Calculated properties

Crystal	Space group	Theory	Result
Cu₆Au	R3̄m	r²SCAN	⟨q_Bader⟩(Cu) 0.10 e; ⟨q_Bader⟩(Au) -0.59 e
Sc₄Pd₃Au	R3̄m	r²SCAN	L* 69; CIELAB a* 15; b* coordinate in CIELAB colour space 25; C*ab 29